Computed values

1. molybdenum carbide Mo2C [Pbcn, #60], Os_Mo defect: r2SCAN net Bader charge of osmium -0.05 e, Os magnetic moment 0 Bohr magnetons, V_rel -1.4 Å^3, shortest Os-C interatomic distance 2.07 Å
2. Rh-Al compound RhAl [Pm-3m, #221], vacancy-mediated migration of Os, substitutional on the Rh site, paired with V_Rh: r2SCAN osmium Bader net charge in the minimum-energy state -2.98 e, magnetic moment of the osmium atom in the minimum-energy configuration 0 Bohr magnetons, ΔV_rel (ground state) -4.0 Å^3, closest Os-Al contact in the lowest-energy structure 2.56 Å, closest Os-Rh contact in the lowest-energy structure 2.99 Å
3. zirconium silicide ZrSi2 [Cmcm, #63], migration of the Os interstitial, cell edges c, a, b in order of increasing length: r2SCAN Bader charge on Os at the saddle point -1.81 e, local magnetic moment on Os in the transition state 0 Bohr magnetons, saddle-point relaxation volume 17.5 Å^3, d_min(Os-Si) at the TS 2.29 Å, d_min(Os-Zr) at the TS 2.79 Å